## zinc-blende ZnS, H–H defect pair (H_i–H_i), tetragonal (D2d) defect with net charge 0
RPBE at r2SCAN's lattice results
bond length H-H (at the defect, 64-site cell, one k-point): 0.747 Å